Computed values

| formula | case | method | remark | result |
|---|---|---|---|---|
| CH3CNCH3 adsorbed on Al-terminated RuAl(100) | - | rev-vdW-DF2 | this method missed its lab check | ΔE_form with CH4, NH3 and H2 gases as the energy reference 2.22 eV |
| Rh(C2H4)2Cp adsorbed on Rh(111) precovered with 5.7 NH per nm² | 1.57 nm² cell | optB88-vdW//rev-vdW-DF2 | the same calculation in rev-vdW-DF2 missed its lab check on clean surfaces | formation energy (against Rh(C2H4)2Cp(g)) -1.03 eV |
| Ir(CH3CH(CH2)CH3)(CO)3 adsorbed on the Al/Ir-terminated IrAl(110) surface | - | rev-vdW-DF2 | this method missed its lab check | formation energy relative to Ir(s), CH4(g), H2O(g) and H2(g) 5.93 eV |
| cyclo[CCHCHCHCH] adsorbed on Ru/Si-terminated CsCl-type RuSi(110) | - | r²SCAN+rVV10//rev-vdW-DF2 | the same calculation in rev-vdW-DF2 missed its lab check | formation energy with CH4(g) and H2(g) as reference states 6.42 eV |